First-principles data

Within rev-vdW-DF2, SbAlBr6 (C2/m) is found to have an electron effective mass of 1.74 m₀.